DFT-HSE06 predicts that a neutral missing As atom (VAs) in tetragonal ZnMnAsO (space group P4/nmm, no. 129) (32-atom cell, from the pure elements) (remark: doubtful: it includes the strain energy of another functional's geometry) has an energy of formation of -0.14 eV. DFT (LDA) gives orthorhombic IrNi<sub>5</sub>Zn<sub>6</sub> intermetallic (space group Cmmm, no. 65) (remark: doubtful: it includes the strain energy of another functional's geometry) a ΔH<sub>f</sub> of -0.30 eV/atom.